{"compound": "two-atom system of uncharged Kr and Ba in free space", "system": "Kr → Ba (at rest), vs. E_lab, classical scattering on the repulsive part of V(r), lowest state found", "method": "scalar-relativistic r²SCAN", "remark": "not checked against measurements", "nuclear stopping cross section (at 161 eV) [eV Å²]": 457, "nuclear stopping cross section (at 483 eV) [eV Å²]": 809, "nuclear stopping cross section (at 1610 eV) [eV Å²]": 1420, "nuclear stopping cross section (at 4831 eV) [eV Å²]": 2230}
{"compound": "bare (0001) surface of α-Al2O3", "system": "reaction Al(HCOO)2* + HCOOH(g) → Al(HCOO)3* + H* (on O) at a top Al atom (originally bonded to 3 O), 1.37 nm² slab cell", "method": "RPBE//r²SCAN+rVV10", "remark": "not checked against measurements", "reaction energy of the ligand's uptake [eV]": -1.44}
{"compound": "amorphous HfO2 with 6.7 OH per nm², after replacing 0.8 OH per nm² by Br", "system": "reaction OH(surface) + 1/2 Br2(g) → Br(surface) + 1/2 O2(g) + 1/2 H2(g), 1.20 nm² cell", "method": "r²SCAN+rVV10", "remark": "not checked against measurements; one patch of a glass that a learned potential made", "mean reaction energy (from zero up to this coverage) [eV]": 1.23}
{"compound": "Ti2AlC", "space_group": "P63/mmc, no. 194", "system": "hydrogen trapped by the carbon vacancy, H coordinated by 6 Ti", "method": "DFT (r2SCAN)", "remark": "not checked against measurements", "binding energy of interstitial H to the vacancy (positive if they attract, without zero-point energy) [eV]": 0.42, "binding energy of interstitial H to the vacancy (positive if they attract, with zero-point energy) [eV]": 0.51}
{"compound": "the reaction NH3* + Cl* → NH2* + HCl* on Al-terminated θ-CuAl2(001)", "method": "harmonic transition-state theory on optB88-vdW//rev-vdW-DF2", "remark": "the same calculation in rev-vdW-DF2 missed its lab check on barriers", "log10 of the backward rate constant in s⁻¹ (300 °C, per site at unit coverages)": 7.7}
{"compound": "amorphous Si3N4 with surface densities of 4.3 NH2 and 4.3 NH per nm²", "system": "reaction [C2H3O2]* + Mo(C6H6)2 → [C2H3O2]Mo(C6H6)* + C6H6 at a full inhibitor layer of acetic acid (bound by AcOH + NH2* → C2H3O2* + NH3; 4.3 per nm²), less one molecule per cell,, in-plane cell area 1.16 nm², pressure of the gas 10 Pa", "method": "transition-state theory on optB88-vdW//r²SCAN+rVV10", "remark": "not checked against measurements; a structure isn't fully relaxed; from a constrained structure, not a true saddle; its edge-sharing tetrahedra may be unusually reactive; one patch of a glass that a learned potential made; the separated products may be too high; the slab has a lower form; the true top may be higher; with estimated vibrations", "log10 of the net rate per site in s⁻¹, ignoring competing reactions (150 °C)": 2.4, "log10 of the net rate per site in s⁻¹, ignoring competing reactions (250 °C)": 1.9, "log10 of the net rate per site in s⁻¹, ignoring competing reactions (350 °C)": 1.6}
{"compound": "an O vacancy with added 2 H near the interface of amorphous HfO2 on amorphous In3GaZn2O8", "system": "0.0 Å into the amorphous HfO2 from interface 2", "method": "DFT (r2SCAN)", "remark": "one site in one model; includes a wider rearrangement of the stack; a lower structure may be missing; the passivant doesn't stay bonded at the defect; a nearby site is lower; a lower state of another sort isn't counted; not checked against measurements", "binding energy (positive if bound) relative to 2 separate atoms of interstitial H 5.6 Å into the amorphous HfO2 (Fermi level at the VBM of amorphous In3GaZn2O8) [eV]": -0.71, "binding energy (positive if bound) relative to 2 separate atoms of interstitial H 5.6 Å into the amorphous HfO2 (Fermi level at mid-gap of amorphous In3GaZn2O8) [eV]": -0.71, "binding energy (positive if bound) relative to 2 separate atoms of interstitial H 5.6 Å into the amorphous HfO2 (Fermi level at the CBM of amorphous In3GaZn2O8) [eV]": -0.71}
{"compound": "interstitial F at the coincidence interface of Si-terminated CoSi2(111) with Ti(0001)", "system": "most stable interstitial site, one solute atom per 0.86 nm², matched at 7:12 surface cells, rotated by 10.9°, Ti strained by -2.2% and -2.2%", "method": "DFT (r2SCAN)", "remark": "not checked against measurements; an idealized interface, with no sites tried inside the Ti; the partner has distorted; the host has moments that may be an artifact; the interface was relaxed in a higher electronic state", "segregation energy from an interstitial site in bulk CoSi2 (negative if bound) [eV]": -4.56}
{"compound": "AsH3 on the bare (010) surface of orthorhombic NiSi (Pnma, b the shortest lattice parameter)", "system": "molecular adsorbate, areal density 0.89 nm⁻²", "method": "r²SCAN+rVV10", "remark": "the thin slab distorts; the surface is metastable, as it has a lower form; at best metastable, as a reacted form is lower in r2SCAN+rVV10", "net Bader charge on the adsorbate [e]": 0.12, "work function change on adsorption [eV]": -0.53}
{"compound": "amorphous-phase Al3O3N", "system": "reaction Al-N + H2O → Al-OH + H-N of one molecule with one Al-N bond, avg. over 2 typical bond sites", "method": "r²SCAN on r²SCAN+rVV10 geometries", "remark": "barely checked against measurements; a learned potential made the glass; probably about 0.2 eV too low, to judge by coupled cluster on molecules; the search is unsure in glasses with a metal; many such bonds gave no path; the molecule may have easier ways to react; at some sites the attacked bond doesn't fully break; at some sites a higher saddle may lie on the way", "transition-state energy (relative to the free gas and the empty glass) [eV]": 1.91}
{"compound": "amorphous InGaZnO4 of low density (5.24 g/cm³)", "system": "Ga atom (bonded to 4 O; 3.96 Å from the defect) at interstitial H (charge -1; as a hydroxyl; nearest metals Zn at 2.4 Å, Zn at 2.4 Å, Ga at 2.6 Å, In at 2.9 Å and In at 3.5 Å)", "method": "LAK on r²SCAN geometries", "remark": "such values missed their lab check; a learned potential made the glass; it may ionize in a larger cell; metals trap two of the electrons, and in HSE06 such forms are almost never as stable as charge +1", "quadrupole coupling C_Q of ⁷¹Ga [MHz]": -13.2}
{"compound": "w-aluminium nitride", "system": "nearest-neighbor H_i–N_i pair, charge +1, spin 1/2, about C1 symmetry, nucleus: Al with 4 N at 1.85 to 1.87 Å, 1.85 Å from the atom with the most spin", "method": "r²SCAN on HSE06 geometries", "quadrupole coupling eQVzz/h of ²⁷Al [MHz]": 6.63, "net spin on the atom (in its Voronoi cell) [electrons]": -0.003}
{"compound": "densified amorphous SiO2", "system": "one HF molecule, at one cell's lowest site, centred 2.58 Å from the nearest atom of the undisturbed glass, closest contact H to O 1.66 Å", "method": "r²SCAN+rVV10", "remark": "not checked against measurements; the glass is a bond-switching model", "solution energy (from the free gas, negative if bound) [eV]": -0.53, "zero-point correction to the solution energy [eV]": 0.08}
{"compound": "the aqueous cleavage of the Si-N bond of Si(NH2)2(OH)-N(SiH3)2 (a cluster model of silicon nitride) by acid hydrolysis with H3O⁺", "system": "3 further explicit waters, etchant at 1 mol/L, associative path", "method": "ωB97M-V/C-PCM//B3LYP-D4", "remark": "this method missed its lab check; the change with temperature is unreliable; probably overstates the barrier, as another protonated group would leave first; ωB97M-V's Si-N barriers are far below those from measured etch rates", "log10 of the Eyring rate per bond in s⁻¹ (80 °C, 1 mol/L of etchant)": 0.3, "log10 of the Eyring rate per bond in s⁻¹ (160 °C, 1 mol/L of etchant)": 2.2}
{"compound": "ScAl7N8", "space_group": "Cm, no. 8", "system": "Ge_Al, alloy with ordered site occupancy, 2a crystallographic site with 4 adjacent nitrogen atoms, 1.91 Å away on average, μi set to the energy per atom of each pure element", "method": "rev-vdW-DF2 with HSE06 band edges", "remark": "not checked against measurements", "formation energy with Fermi level in mid gap [eV]": 2.87, "most stable charge with Fermi level in mid gap [e]": 1}
{"compound": "gaseous BMe2I", "system": "name: iododimethylborane", "method": "ωB97M-V//ωB97X-D3(BJ)", "remark": "not checked against measurements; the ion is at best metastable", "adiabatic electron affinity [eV]": -0.04, "anion vertical detachment energy [eV]": 0.83}
{"compound": "H3O⁺-promoted acid hydrolysis of the B–O bond of the B(OH)2–OSi(OH)3 cluster in water (model of borosilicate glass)", "system": "3 additional explicit H₂O, etchant at 1 mol L⁻¹, associative reaction path", "method": "ωB97M-V/SMD//B3LYP-D4", "remark": "this method missed its lab check; probably too high, as the hydronium must stay beside the bond", "electronic energy of the product complex relative to the separated reactants [kJ/mol]": -39.1}
{"compound": "clean Si(001)-(2×1) surface", "system": "band of the antisymmetric deformation of SiH3 bonded to C (mixed with the umbrella of SiH3 bonded to C; 2 modes per cell) at the reacting site after the step SiH4(g) → SiH3* + H* (at the two atoms of one dimer (bare Si and bare C)), 2.4 nm² per periodic cell", "method": "DFT-PBEsol", "remark": "not checked against measurements; the product may have lower forms; rough, from few k-points", "infrared intensity (per cell, summed over both in-plane directions) [km/mol]": 210}
{"compound": "Rh", "space_group": "Fm-3m", "system": "In on Rh's site at the intrinsic stacking fault on (111)", "method": "DFT (r2SCAN)", "remark": "not checked against measurements", "segregation energy (on the site nearest the fault plane, negative if bound) [eV]": -0.137}
{"compound": "clean Ir(111)", "system": "surface Ir atom (bonded to 9 Ir, and to Cl of the adsorbate; 0.1 Å above the adsorbate-free surface's top heavy atom) beside intact adsorbed MoO2Cl2, coverage 0.98 × 10¹⁴ cm⁻²", "method": "r²SCAN on r²SCAN+rVV10 geometries", "remark": "partly dissociated, with a bond stretched by over 18%; at best metastable, as a reacted form is lower", "Bader charge of Ir (ground state) [e]": 0.11, "Bader charge of Ir (with the core hole, counting its charge) [e]": -0.06}
{"compound": "reaction Ir(CH2CHCH2)3* + H* → Ir(CH2CHCH2)2* + CH3CHCH2* on the Al/Ir-terminated IrAl(110) surface", "method": "r²SCAN+rVV10//rev-vdW-DF2", "remark": "the same calculation in rev-vdW-DF2 missed its lab check; only an estimate, as no saddle converged", "activation barrier from the separately adsorbed reactants [eV]": 0.90}
{"compound": "zinc-blende GaAs", "space_group": "F-43m", "system": "Sb on As's site, neutral, 1e20 defects/cm³", "method": "HSE06 (partly with r²SCAN force constants) + T-matrix and Boltzmann transport", "remark": "the same calculation in r2SCAN missed its lab check", "mean phonon-defect scattering rate (0.5 THz) [ns⁻¹]": 0.0059, "mean phonon-defect scattering rate (1 THz) [ns⁻¹]": 0.13, "mean phonon-defect scattering rate (1.5 THz) [ns⁻¹]": 1.4, "mean phonon-defect scattering rate (2 THz) [ns⁻¹]": 21, "mean phonon-defect scattering rate (3 THz) [ns⁻¹]": 15, "mean phonon-defect scattering rate (4 THz) [ns⁻¹]": 1.9}
{"compound": "O interstitial in amorphous In-Ga-Zn-O (In:Ga:Zn = 10:1:1)", "system": "EF = E_CBM, μ_O = ½E(O2), peroxide site, bond lengths at q = 0: O(1)–Zn 2.00 Å, O(1)–In 2.14 Å, O(2)–In 2.17 and 2.41 Å", "method": "DFT (r2SCAN)", "remark": "a learned potential made the glass; not checked against measurements, and a related check on crystals missed; one site in one model", "formation energy (charge 0) [eV]": 0.59, "formation energy (charge -2) [eV]": -0.37}
{"compound": "amorphous-phase Si2N2O", "system": "one He atom, one amorphous cell, at its Si6N5O1 ring bottleneck, nearest atom 1.97 Å from the center in the gas-free matrix, minimum penetrant–matrix distance He–O 2.09 Å", "method": "rev-vdW-DF2 on r²SCAN+rVV10 geometries", "remark": "not checked against measurements; a learned potential made the glass", "barrier to permeation (highest point of the easiest path through the glass, relative to the free gas) [eV]": 0.82, "barrier to diffusion (highest point of the easiest path through the glass, relative to the lowest site) [eV]": 0.89}
{"compound": "perovskite polymorph of LaScO3", "system": "coherently strained (001) film, biaxial ε∥ = -2%, P21/m symmetry", "method": "DFT-PBEsol", "remark": "not checked against measurements", "lowest zone-center optical phonon (20-atom cell, no LO-TO splitting) [cm-1]": 91, "highest zone-center optical phonon (20-atom cell, no LO-TO splitting) [cm-1]": 688}
{"compound": "Te substitutional at the Mo site of freestanding single-layer 2H-MoTe2", "method": "hybrid DFT (HSE06)", "remark": "not checked against measurements", "formation energy when neutral (from solid Te and bcc Mo) [eV]": 4.23, "formation energy when neutral (Mo-rich) [eV]": 4.73, "formation energy when neutral (Te-rich) [eV]": 3.23}
{"compound": "bare TiN(100) slab", "system": "tetrakis(dimethylamido)zirconium adsorbed on a full inhibitor layer of acetic acid (bound by AcOH → C2H3O2* + ½ H2; 5.6 per nm²), less one molecule per cell,, in-plane cell area 1.78 nm²", "method": "r²SCAN+rVV10", "remark": "not checked against measurements; its electronic state is in doubt", "molecular adsorption energy (negative if bound) [eV]": -1.23}
{"compound": "distorted, bare (100) slab of cubic TaN", "system": "surface Ta atom (bonded to 5 N, and to C of the adsorbate; 0.3 Å below the adsorbate-free surface's top heavy atom; one of 2 alike) beside intact adsorbed Mo(CO)6, coverage 0.65 × 10¹⁴ cm⁻²", "method": "r²SCAN on r²SCAN+rVV10 geometries", "remark": "the thin slab distorts; the surface is metastable, as it has a lower form", "Bader charge of Ta (ground state) [e]": 1.90, "Bader charge of Ta (with the core hole, counting its charge) [e]": 1.41}
{"compound": "the gas-phase dissociative electron attachment e⁻ + BHMeCl → BHCl + CH3⁻", "method": "B2GP-PLYP-D3(BJ)//ωB97X-D3(BJ)", "remark": "not checked against measurements", "thermochemical threshold energy at 0 K [eV]": 4.47}
{"compound": "the Ni vacancy on Al/Ni-terminated D513 Ni2Al3(01-11)", "system": "ideal cut, lowest-energy termination", "method": "DFT (r2SCAN)", "remark": "not checked against measurements; this ideal face wouldn't be stable in equilibrium", "Vineyard attempt frequency (along [100]) [THz]": 59, "magnitude of the saddle's imaginary frequency (along [100]) [THz]": 3.2}
{"compound": "gaseous BMeF", "system": "name: fluoro(methyl)boron", "method": "ωB97M-V//ωB97X-D3(BJ)", "change in the cation's energy on relaxing from the neutral's geometry [eV]": -1.50, "change in the anion's energy on relaxing from the neutral's geometry [eV]": -0.22}
{"compound": "Ru (elemental ruthenium)", "space_group": "P63/mmc, no. 194", "system": "under [2-1-10] uniaxial tensile stress", "method": "DFT (r2SCAN)", "volume change (at 1% tensile strain) [%]": 0.5, "volume change (at 2.5% tensile strain) [%]": 1.3, "volume change (at 5% tensile strain) [%]": 2.6, "volume change (at 7.5% tensile strain) [%]": 3.8, "volume change (at 10% tensile strain) [%]": 4.8, "volume change (at 12.5% tensile strain) [%]": 5.5}